Computed values

Within DFT-r2SCAN, the (100) surface of ZrGa3 (I4/mmm) is found to have a work function of 4.21 eV.